Relaxed structures from a DFT study of Li on Ga's site next to interstitial H in GaN (P63mc)

They can include metastable forms, forms that only their symmetry keeps from distorting, and reference structures, such as a clean host or a free molecule. Many lattices were held, and may come from another functional. Learned potentials proposed many of the starting structures, and made any amorphous part.

A supercell with the defect (77 Ga, 1 H, 1 Li and 78 N atoms, charge -1), relaxed in r2SCAN:
157
Lattice="11.1438 -2.7574 5.1846 -1.592 -8.2721 10.3692 6.3679 -5.5148 -10.3692" pbc="T T T"
N 7.96 -6.439 -8.416
Ga 6.367 -7.349 -7.782
N 9.544 -7.354 -5.825
N 6.366 -7.35 -5.826
N 12.715 -7.349 -5.822
N 4.769 -4.6 -5.804
Ga 6.372 -9.191 -5.189
Ga 4.774 -6.441 -5.174
Ga 7.958 -6.439 -5.177
Ga 11.139 -6.434 -5.187
N 6.381 -9.184 -3.248
N 9.554 -9.191 -3.233
N 12.736 -9.192 -3.235
N 15.917 -9.194 -3.232
N 4.776 -6.439 -3.224
N 7.959 -6.433 -3.227
N 11.138 -6.434 -3.232
N 3.184 -3.679 -3.226
N 6.366 -3.678 -3.228
Ga 4.777 -10.078 -2.579
Ga 7.958 -10.113 -2.59
Ga 11.145 -10.109 -2.593
Ga 14.328 -10.113 -2.599
Ga 6.369 -7.358 -2.581
Ga 9.549 -7.355 -2.59
Ga 12.731 -7.352 -2.599
Ga 15.877 -7.376 -2.568
Ga 4.775 -4.599 -2.588
Ga 7.959 -4.596 -2.59
N 6.444 -12.911 -0.674
Li 4.778 -11.95 -0.692
N 4.777 -10.026 -0.673
N 7.966 -10.109 -0.639
N 11.149 -10.107 -0.639
N 14.328 -10.109 -0.644
N 9.556 -7.352 -0.637
N 12.737 -7.351 -0.642
N 3.169 -7.339 -0.634
N 6.383 -7.341 -0.633
N 4.781 -4.602 -0.636
N 7.963 -4.591 -0.641
N 11.146 -4.598 -0.646
N 3.191 -1.858 -0.633
Ga 7.932 -11.963 -0.015
Ga 11.151 -11.948 0.001
Ga 14.33 -11.949 -0.005
Ga 3.21 -9.211 -0.017
Ga 6.343 -9.212 -0.016
Ga 9.547 -9.195 -0.001
Ga 12.738 -9.189 0
Ga 4.777 -6.446 -0.005
Ga 7.962 -6.431 0.002
Ga 11.145 -6.434 0.001
Ga 14.323 -6.431 0.009
Ga 3.187 -3.683 -0.002
Ga 6.369 -3.678 0.003
Ga 1.591 -0.889 -0.017
H 4.77 -11.946 1.118
N 14.318 -11.941 1.936
N 9.551 -3.689 1.936
N 9.548 -14.706 1.953
N 7.963 -11.948 1.955
N 11.147 -11.946 1.954
N 3.181 -9.19 1.952
N 6.37 -9.191 1.955
N 9.552 -9.192 1.954
N 12.735 -9.188 1.953
N 1.585 -6.432 1.955
N 4.776 -6.437 1.953
N 7.962 -6.434 1.955
N 11.144 -6.435 1.953
N 3.185 -3.682 1.953
N 6.369 -3.677 1.955
N 4.774 -11.949 2.132
Ga 6.407 -12.892 2.615
Ga 9.556 -12.865 2.587
Ga 12.739 -12.869 2.595
Ga 4.775 -10.064 2.618
Ga 7.958 -10.112 2.589
Ga 11.144 -10.11 2.593
Ga 14.324 -10.114 2.601
Ga 3.179 -7.353 2.585
Ga 6.372 -7.353 2.588
Ga 9.553 -7.352 2.593
Ga 12.734 -7.352 2.598
Ga 1.59 -4.593 2.589
Ga 4.777 -4.598 2.591
Ga 7.965 -4.595 2.6
Ga 11.144 -4.59 2.595
Ga 3.183 -1.842 2.587
Ga 6.366 -1.835 2.596
N 14.254 -15.666 4.511
N 9.55 -12.866 4.545
N 12.732 -12.867 4.545
N 1.596 -10.111 4.542
N 7.958 -10.11 4.547
N 11.139 -10.111 4.547
N 3.184 -7.353 4.54
N 6.366 -7.359 4.545
N 9.552 -7.357 4.547
N 12.731 -7.351 4.549
N 1.594 -4.594 4.537
N 4.775 -4.598 4.544
N 7.955 -4.614 4.55
N 11.143 -4.598 4.545
N 6.373 -12.871 4.563
N 4.775 -10.104 4.566
Ga 12.763 -14.721 5.167
Ga 4.775 -11.951 5.189
Ga 11.151 -11.954 5.182
Ga 7.965 -11.947 5.19
Ga 3.179 -9.186 5.194
Ga 6.371 -9.19 5.194
Ga 9.551 -9.192 5.185
Ga 12.731 -9.189 5.184
Ga 1.592 -6.431 5.179
Ga 4.776 -6.435 5.182
Ga 7.959 -6.437 5.183
Ga 11.142 -6.424 5.183
Ga 3.185 -3.677 5.182
Ga 6.374 -3.673 5.176
Ga 9.555 -3.643 5.168
N 12.73 -14.706 7.137
N 7.96 -11.945 7.142
N 11.143 -11.949 7.137
N 3.181 -9.189 7.144
N 6.369 -9.193 7.144
N 9.551 -9.191 7.138
N 1.606 -6.428 7.12
N 4.779 -6.433 7.135
N 7.961 -6.439 7.138
N 11.142 -6.433 7.138
Ga 9.551 -12.868 7.774
Ga 12.738 -12.87 7.77
Ga 1.588 -10.111 7.789
Ga 4.772 -10.11 7.78
Ga 7.962 -10.108 7.784
Ga 11.14 -10.111 7.779
Ga 0.031 -7.369 7.789
Ga 6.368 -7.352 7.777
Ga 9.553 -7.354 7.779
Ga 3.185 -7.347 7.787
N 4.776 -10.113 9.729
N 7.964 -10.106 9.734
N 11.141 -10.11 9.732
N 6.374 -7.351 9.724
N 9.556 -7.356 9.731
N 3.206 -7.348 9.736
Ga 11.145 -11.953 10.365
Ga 7.963 -11.949 10.365
Ga 3.179 -9.188 10.366
Ga 6.365 -9.188 10.365
Ga 9.553 -9.191 10.398
N 11.146 -11.963 12.306
N 6.354 -9.185 12.306
N 9.554 -9.191 12.351
Ga 7.932 -10.125 12.974
